Simulation summary

Compound  Space group  Case  Theory  Longitudinal acoustic velocity (polycrystalline average) [km s⁻¹]  Polycrystalline shear wave velocity [km s⁻¹]  θ_D from the mean sound velocity [K]
MgHf₃C  Pm3̄m  -  PET-MAD-S 1.6 (machine-learned potential)  4.780  2.876  358.0
Ag₇Cd  Fm3̄m  constrained to the Ag₇In lattice  SevenNet-0 (machine-learned potential)  3.252  1.231  157.0
Cd₃PbTe₄  Pm3̄m  -  MACE-MPA-0 (machine-learned potential)  3.015  1.602  170.3
W₃Pt  Pm3̄n  constrained to the V₃Pt lattice  PET-OMat-S (machine-learned potential)  5.660  2.481  346.7
SrAg2Te2  I4/mmm  -  PBEsol  3.178  1.494  168.0
Cs₂BiF₆  Fm3̄m  -  r2SCAN  2.063  0.995  118.4
NbRuCoGa  F4̄3m  constrained to the NbRuCoAl lattice  PET-OMat-S (machine-learned potential)  5.489  2.546  352.4
Pt₇Sn  Fm3̄m  -  GFN1-xTB (tight binding)  3.506  0.954  126.9